Computed values

aminated monoclinic HfO2(001), with 3.8 bridging NH2 and 3.8 bridging OH per nm², reaction C4H9S* → C4H8 + S* + H* at a full inhibitor layer of butanethiol (bound by BuSH + NH2* → C4H9S* + NH3; 3.8 per nm²), 1.06 nm² cell; optB88-vdW//r2SCAN+rVV10 (remark: r2SCAN+rVV10 missed its lab check on layers' densities and losses; other bonds change too; the slab has a lower form); energy of reaction to the adsorbed products 1.68 eV; reaction energy to the separated products 2.30 eV; reaction energy for desorption of the gaseous product 0.62 eV
methylated a-SiO₂ (SiOCH model) with 2.8 Si-CH₃ and 1.4 OH per nm², reaction Ru(tmm)(CO)3 → Ru(tmm)(CO)2* + CO (Ru(tmm)(CO)3 = tricarbonyl(trimethylenemethane)ruthenium) at a full inhibitor layer of 1,3-diisopropylimidazol-2-ylidene (bound by IiPr + H* → C9H17N2*; 0.7 per nm²), 1.45 nm² cell; HSE06-D3(BJ)//r2SCAN+rVV10 (remark: not checked against measurements; one patch of a glass that a learned potential made; the slab may have a lower form); energy change of reaction from isolated reactants to adsorbed products 0.23 eV; E(separated products) − E(separated reactants) 0.40 eV